We ran r²SCAN on TiAl (P4/mmm) (L10 structure, in biaxial tension in (001), equal strains in the plane, free along its normal) (remark: run without spin, though a magnetic state lies lower at the highest stress) and found that its Ti–Ti distance for the most elongated neighbor pair under 0% biaxial strain is 2.811 Å, its Ti–Ti distance for the most elongated neighbor pair under 0.8% biaxial strain is 2.833 Å, its Ti–Ti distance for the most elongated neighbor pair under 2% biaxial strain is 2.867 Å, its Ti–Ti distance for the most elongated neighbor pair under 4% biaxial strain is 2.923 Å and its Ti–Ti distance for the most elongated neighbor pair under 6% biaxial strain is 2.980 Å.